Computed values

Within DFT-r2SCAN, a Zr atom (bonded to 6 O at 2.07 to 2.24 Å and 1 N at 2.71 Å; 2.7 Å into the amorphous ZrO2 from the electrode's outer plane) in a stack of TiN(001)/a-ZrO2/TiN(001) stack with 5.2 extra O atoms per nm² (remark: one small model of the interface) is found to have a ground-state Bader charge of Zr of 2.67 e and a number of electrons gained by the core-ionized atom in bands within ~1 eV of EF of 0.36.
gaseous Si(NEt2)(OMe)2 (name: (diethylamido)dimethoxosilicon) was studied in ωB97M-V//ωB97X-D3(BJ), where its RMS radius of the vertically ionized orbital equals 1.8 angstrom.
Within HSE06-D3(BJ)//r2SCAN+rVV10, the reaction Al* + 3 F* + Hhfac(g) → Al vacancy + AlF2(hfac)(g) + HF(g) at a top Al atom (originally bonded to 2 O and 2 F) on amorphous Al2O3 surface with an F coverage of 7.2 nm⁻² (in-plane supercell area: 1.11 nm2) (remark: r2SCAN+rVV10 missed its lab check on which materials etch; one patch of a glass that a learned potential made; the surface is metastable, as it has a lower form) is found to have an energy change of the overall reaction per etched atom of 2.28 eV.
K_i diffusion in 4H-silicon carbide (path: the lowest for long-range travel within one plane, charge +1) was studied in DFT-r2SCAN (remark: depends on the cell's size; not checked against measurements), where its E_mig equals 1.78 eV, its ΔVm (> 0 if the migration barrier rises under compression) equals 0.5 Å^3, its ∂Em/∂ε_biax in the (001) plane, tensile strain positive equals 110 meV/%, its lower limit over orientations of the slope of hopping barrier versus tensile strain, uniaxial loading along [100] equals 36 meV/% and its largest (most positive) strain coefficient of the migration energy among orientations, under uniaxial tension along [100] equals 48 meV/%.
Within rev-vdW-DF2, tmm adsorbed on Ru/Si-terminated CsCl-type RuSi(110) (tmm: trimethylenemethane) is found to have a shortest adsorbate-to-substrate C–Ru bond distance of 2.26 angstrom, a shortest adsorbate-to-substrate C–Si bond distance of 1.95 angstrom and a longest C–C bond in the adsorbed species of 1.48 angstrom.
Within HSE06 on r2SCAN geometries, ZnO:Al (P63mc, [Al] = 2.6×10²¹ cm⁻³, 6.25% of Zn sites) (regularly spaced neutral dopants, constrained to the pristine r2SCAN cell, no SO coupling) (remark: not checked against measurements) is found to have an energy of the lowest VBM-derived level in the doped crystal relative to the undoped VBM of -0.621 eV, a spectral weight of the lowest sublevel of the split valence band edge of 9 %, an energy shift upon doping of the second-lowest component of the split valence band maximum of -0.049 eV and a spectral weight in the next-to-lowest level arising from valence band edge splitting of 75 %.
The reaction HfCl3* → HfCl2* + Cl* (further dissociation; following HfCl4 → HfCl3* + Cl*; the grafted Hf is bonded to three O of the surface) on clean anatase TiO2(101) surface (1.16 nm² simulation cell) was studied in rev-vdW-DF2//r2SCAN+rVV10 (remark: not checked against measurements), where its energy barrier equals 0.12 eV and its backward reaction barrier equals 0.03 eV.
An O atom (bonded to 2 In and 1 Ga; 3.72 Å from the defect) at an O vacancy (charge 0; the missing O was bonded to 2 In and 1 Zn; nearest metals In at 1.8 Å, In at 1.8 Å, Zn at 2.9 Å, Zn at 3.4 Å and Ga at 3.6 Å) in amorphous InGaZnO4 was studied in DFT-r2SCAN (remark: such values missed their lab check; a learned potential made the glass), where its electric quadrupole coupling constant C_Q of the O-17 nucleus equals 4.19 MHz and its asymmetry ηQ of the quadrupole coupling tensor equals 0.28.
Within DFT-HSE06, a phosphorus interstitial defect (P_i) in ordered Sc0.125Al0.875N (space group Cm, monoclinic) (alloy with an ordered atomic arrangement) (remark: a lower state may be missing; the guest may have taken a host atom's site; the host's gap may be too narrow; this method missed its lab check) is found to have a (−/3−) thermodynamic transition level above the valence band edge of 4.95 eV and a (−/3−) thermodynamic transition level below the conduction band edge of 0.42 eV.
scission of surface-bound CCHCHCHCC into surface-bound CCHCHCHC and a carbon adatom on the Al/Sc termination of Al3Sc(111) was studied in optB88-vdW//rev-vdW-DF2 (remark: the same calculation in rev-vdW-DF2 missed its lab check), where its barrier height from the adsorbed reactant to the transition state equals 0.60 eV.
anatase TiO2:Al,Sb (2 Al and 2 Sb at Ti sites, 8-formula-unit cell) (lowest-energy configuration in the search, zero-stress geometry, symmetry C2/m) was studied in DD-PBE0 on r2SCAN+rVV10 geometries (remark: not checked against measurements), where its theoretical Eg equals 4.04 eV.
Within r2SCAN+rVV10, Ba-alloyed RP Sr3Ti2O7 (4 Sr → Ba per 2 f.u.) (lowest arrangement found, stress-free, space group Fmm2) (remark: not checked against measurements) is found to have an average bond length dav of Ba of 2.783 angstrom, a shortest Ba–ligand distance of 2.758 angstrom, an effective coordination number of Ba of 9, a largest barium shift from the ideal position of 0.04 angstrom, an average bond length dav of Sr of 2.765 angstrom and a shortest Sr–ligand distance of 2.719 angstrom.
A recoiling O atom in Si2N2O (sinoite structure, axes c < b < a, bonded to 2 Si, 200-atom cell at 0 K, kicked along [0.31 -1 -0.4], 80° from pointing at a bonded neighbour, on a line that passes 0.8 Å from the N atom 4.1 Å ahead, one trajectory after a recoil of 13.1 eV) was studied in r2SCAN molecular dynamics, where its PKA displacement at t = 27.98 fs equals 2.19 angstrom, its PKA displacement at t = 42.63 fs equals 2.53 angstrom, its PKA displacement at t = 63.68 fs equals 2.91 angstrom, its PKA displacement at t = 95.26 fs equals 3.28 angstrom, its PKA displacement at t = 140.87 fs equals 3.45 angstrom and its PKA displacement at t = 211.05 fs equals 3.60 angstrom.
Within r2SCAN on HSE06 geometries, a tantalum interstitial defect (Ta_i) in diamond cubic silicon (space group Fd-3m, cubic) (charge 0, spin 1/2, about C3v symmetry, nucleus: Si with 4 Si at 2.35 to 2.36 Å, 6.09 Å from the atom with the most spin, mean of 6 alike) (remark: sensitive to the k-mesh; the isotropic part lacks core polarization) is found to have a ²⁹Si Fermi contact term of -8.16 MHz and a b(²⁹Si) (A∥ = a + 2b) of -0.59 MHz.
The reaction O-H* + SiMe3(OEt) → O-SiMe3* + EtOH (first ligand exchange) on non-crystalline SiO2 with 4.1 surface OH per nm² (1.45 nm² simulation cell) was studied in ωB97M-V//r2SCAN+rVV10 (remark: r2SCAN+rVV10 missed its lab check on barriers; one patch of a glass that a learned potential made), where its Ea from the adsorbed state equals 1.27 eV, its transition state energy with respect to the isolated reactants equals 0.23 eV and its reverse barrier from the adsorbed products equals 1.39 eV.
Within ωB97M-V//ωB97X-D3(BJ), Cl atom elimination from SeCl(SH) upon gas-phase electron capture to leave the Se(SH)⁻ anion (remark: not checked against measurements) is found to have a thermochemical threshold Eth(0 K) of 0.46 eV.
Within binary-encounter-Bethe (BEB) theory on Hartree-Fock orbitals with an ωB97M-V threshold, gaseous BiPh (name: phenylbismuth) (remark: not checked against measurements) is found to have a maximum total EI cross section of 17.4 Å² and an incident electron energy at maximum ionization cross section of 65 eV.
the electron-induced dipolar dissociation of gaseous MoHF4 into H⁻ and MoF4⁺ was studied in r2SCAN-D4//ωB97X-D3(BJ) (remark: not checked against measurements), where its thermochemical threshold Eth(0 K) equals 10.45 eV.
Within DFT-r2SCAN, a Zn atom (bonded to 4 O; 3.67 Å from the defect) at interstitial H (charge -1; as H on metal; nearest metals Zn at 1.6 Å, In at 2.3 Å, In at 2.6 Å, Ga at 3.4 Å and In at 3.6 Å) in amorphous In-Ga-Zn oxide (In:Ga:Zn = 2:2:1) (remark: not checked against measurements; a learned potential made the glass; usually not the lowest form at this charge; without the cell's charged background, about 0.2 eV higher per unit of positive charge; with the core hole its sign may differ) is found to have a Zn 1s binding energy shift in the initial-state approximation, relative to the Zn mean in the pristine film of 0.11 eV and a ΔEB(Zn 1s, initial state) with respect to the same site in the defect-free cell of 0.01 eV.
a single Cu adatom on Ta(110) with In in a quarter of its top layer was studied in transition-state theory on PBEsol with r2SCAN+rVV10's prefactor (remark: not checked against measurements; the added element's arrangement is assumed), where its adatom hop rate per path along the easy diffusion direction at 25 °C equals 0.20 s⁻¹, its adatom hop rate per path along the easy diffusion direction at 100 °C equals 82 s⁻¹, its adatom hop rate per path along the easy diffusion direction at 250 °C equals 81000 s⁻¹ and its adatom hop rate per path along the easy diffusion direction at 400 °C equals 3.7e+06 s⁻¹.
Within harmonic transition-state theory on RPBE//rev-vdW-DF2, O–O bond breaking (O2* → 2 O*) on Ru(0001) at an acac precoverage of 2.5 per nm² (1.59 nm² cell, acac: acetylacetonate) (remark: the barrier may be far too high, as the top wasn't joined to the reactant; no saddle, as the path falls straight to the products) is found to have a log10 of the reverse rate constant in s⁻¹ at 300 °C, per site at unit coverages of -20.3.
one Na atom on a free-standing octahedral (1T) TiS2 monolayer missing one S atom from the upper face and a nearest S atom from the lower face was studied in RPBE on r2SCAN+rVV10 geometries (remark: the same calculation in r2SCAN+rVV10 missed its lab check; includes a lasting relaxation of the sheet; the empty opening is metastable), where its E_sheet + E_free atom − E_sheet+atom at the most stable site equals 2.53 eV, its transition-state energy for penetration relative to the free atom equals -0.56 eV, its most favorable site energy, adatom on the perfect sheet as reference equals 0.06 eV and its energy of the penetration transition state referenced to the adatom on the pristine sheet equals 2.03 eV.
Within CCSD(T)//ωB97X-D3(BJ), the gas-phase dissociative electron attachment e⁻ + TeH(NEtMe) → Te(NEtMe) + H⁻ (remark: not checked against measurements) is found to have a thermochemical threshold Eth(0 K) of 1.81 eV.
Within r2SCAN-D4//ωB97X-D3(BJ), gaseous Hf(OiPr) (name: isopropoxohafnium) (remark: not checked against measurements) is found to have a vertical ionization energy of 6.10 eV and an adiabatic ionization energy of 5.93 eV.